Calculations on a C atom (bonded to 3 H and N; one of 8 alike) of intact adsorbed Zr(NMe2)4 on surface-hydroxylated (0001) α-Al₂O₃ (areal density of bridging OH = 15.3 nm⁻²) (at a coverage of 0.73/nm²) with r2SCAN ΔSCF on r2SCAN+rVV10 geometries (remark: not checked against measurements) yield a C 1s BE shift relative to the average over 8 C atoms with 3 H and one N neighbor in free Zr(NMe2)4 molecules of -1.21 eV, an initial-state part of the C 1s shift (relative to C bonded to 3 H and N in gaseous Zr(NMe2)4, a mean over 8 such atoms) of -0.31 eV and a relaxation (final-state) contribution to the C 1s core-level shift relative to C bonded to 3 H and N in gaseous Zr[N(CH3)2]4, mean over 8 such atoms of -0.90 eV.